DFT results

We ran PBEsol on As2 La1 Ta1 (R-3m) and found that its K0 is 113 GPa.

When Mg4 O8 Si1 Ti1 (F-43m) is calculated with PBEsol, the K0 is 171 GPa.

We ran MACE-MPA-0 (machine-learned potential) on InGaSb2 (Cm) and found that its K0 is 44 GPa.

We ran PBEsol on Ag1 Hf2 Li1 Pd2 (Amm2) and found that its K0 is 130 GPa.

We ran PBEsol on Cs2 O5 S1 Se1 (P1) and found that its K0 is 14 GPa.

We ran PBEsol on Al1 In1 N3 Sc1 (C2/m) and found that its K0 is 208 GPa.

When In4 S3 Sn1 (I4/mmm) is calculated with PET-MAD-S 1.6 (machine-learned potential), the K0 is 57 GPa.

We ran PBEsol on Ag1 Cl6 Cs2 Rh1 (Fm-3m) and found that its K0 is 38 GPa.

We ran PBEsol on C1 Mo2 N3 Nb2 (Pmm2) and found that its K0 is 359 GPa.

When Nb1 O4 Tl1 (P2/c) is calculated with PBEsol, the K0 is 143 GPa.

When Sc3Y2N5 (I4/mmm) is calculated with PBEsol, the K0 is 189 GPa.

When Ba1 Ca1 Cu1 (P4/nmm) is calculated with PET-OMAD-S (machine-learned potential), the K0 is 21 GPa.

When Al3 As1 In1 N3 (Pm) is calculated with PET-OMAD-S (machine-learned potential), the K0 is 127 GPa.

We ran PBEsol on Ba1 Cd1 Sr2 Te4 (Cmmm) and found that its K0 is 38 GPa.

We ran PBEsol on Rb1 S1 Se1 Y1 (R3m) and found that its K0 is 43 GPa.

When Ag1 Ge1 Sb1 (P63mc) is calculated with MACE-MPA-0 (machine-learned potential), the K0 is 44 GPa.

We ran PBEsol on Bi1 Br6 Cd1 In1 (P312) and found that its K0 is 16 GPa.

We ran MACE-MPA-0 (machine-learned potential) on TiMnAlGa (I4/mmm) and found that its K0 is 121 GPa.

When Cd4 Mg1 S6 Zn1 (P3m1) is calculated with PBEsol, the K0 is 62 GPa.

We ran PBEsol on Ba4TeO3 (Pm-3m) and found that its K0 is 49 GPa.

When Ga3 Ni1 Sr1 (I4mm) is calculated with SevenNet-l3i5 (machine-learned potential), the K0 is 60 GPa.

We ran r²SCAN on Lu1 Mo5 (P4/mmm) and found that its K0 is 186 GPa.

When Ga1 Mo1 Ti2 (P4/mmm) is calculated with PBEsol, the K0 is 155 GPa.

We ran BEEF-vdW on Ba2 Pb2 Rh1 Ru1 (P-4m2) and found that its K0 is 32 GPa.